DFT results

Calculations on an O atom (bonded to 1 In, 1 Ga and 2 Zn; 3.62 Å from the defect) at an O vacancy holding one H (charge -1; as H on metal; the missing O was bonded to 1 In, 1 Ga and 2 Zn; nearest metals Ga at 1.7 Å, Zn at 2.0 Å, Zn at 2.4 Å, In at 3.1 Å and Ga at 3.2 Å) in am-InGaZnO₄ with DFT (r2SCAN) (remark: such values missed their lab check; a learned potential made the glass; it may ionize in a larger cell; metals trap two of the electrons, and in HSE06 such forms are almost never as stable as charge +1) yield a ¹⁷O QCC (C_Q) of 2.79 MHz and a quadrupolar asymmetry of 0.21.